Crystal; Symmetry; Case; Functional; Workfunction [eV]
BaCo2Si2; -; (101) film, about 11 Å thick (on the ordered crystal's own axes), with Ge for the outermost Si; DFT (PBEsol); 4.28
TaAs (10-10); No. 194; 14.4 Å film; r2SCAN+SOC; 4.45